First-principles data

Calculations on a neutral vacancy on the yttrium sublattice (VY) (site 1 of 2) in CaLaRuY2 (P4/mmm, #123) (cell size N_atoms = 30) with DFT (r2SCAN) yield an average DOS within approximately ±0.4 eV of the Fermi level of 0.942 states/eV per atom.

With HSE12s, we obtain for the (110) surface of Mg3BN3 (P4/mmm) (8.7 Å film) a calculated minimum direct band gap of 2.030 eV.

With DFT (r2SCAN), we obtain for GaMnSn (001) (I4/mmm, #139) (18.3 Å slab) (remark: doubtful) a work function Φ of 4.75 eV.

Calculations on a (10-11)-oriented film of silica (about 14 Å thick, with selenium in place of the outermost oxygen) with DFT (PBEsol) yield an E_vac − E_VBM of 6.07 eV.